a shorted capacitor of polar (Pca21) Hf0.5Zr0.5O2 (001) between W(110) electrodes (8 cation planes thick, ordered alloy, bcc W strained to fit the film, abrupt single-domain model, polarization counted from cubic fluorite, with W in place of all the outermost cations and 1 O added for each outermost cation at its top interface, at the bottom electrode) was studied in RPBE on r2SCAN+rVV10 geometries (remark: the same calculation in r2SCAN+rVV10 missed its lab check; includes any change in the interface's bonding), where its ferroelectric modulation of the electron barrier height (polarisation away from minus towards the electrode) equals -0.46 eV.